DFT-r2SCAN gives SnTi$_2$Ba$_3$O$_9$ (Pmm2, No. 25) a mean electron effective mass of 1.56 electron masses.

DFT-PBE predicts that InH3 (Pm-3m) has a formation energy of 0.33 eV per atom.

DFT-PBEsol predicts that CSi3O8 (P3m1) has a calculated band gap of 5.10 eV.

PBE+rVV10L predicts that HfTaTiN3 (Imm2) has a calculated band gap of 0.00 eV.

PET-OMAD-S (machine-learned potential) predicts that Nb6InPb (Pm-3) (+3% biaxial strain in the (001) plane) has an energy relative to the unstrained cell of 21.54 meV/atom and a mean in-plane stress, positive in tension of 5.998 GPa.

DFT-PBEsol predicts that D03 AlCu$_3$ (Fm$\bar{3}$m, No. 225) (at 12 gigapascals) has a lattice constant a of 5.638 Å, a density of 8.067 g/cm³, a mean distance to the nearest neighbour of 2.441 Å and a mean distance from the Cu site to its 8 nearest neighbours of 2.441 Å. Experimentally, AlCu3 (Fe3Al type (D0_3), Fm-3m) at ambient pressure has a = 5.832 Å.

DFT-PBEsol gives PbSi$_3$C$_2$Ge$_2$ (Cm, No. 8) (-0.5% isotropic strain within the (001) plane) a volume of 17.7 Å³ per atom.

DFT-r2SCAN gives NbZr$_4$HfN$_6$ (Cm, No. 8) a calculated band gap of 0.00 eV.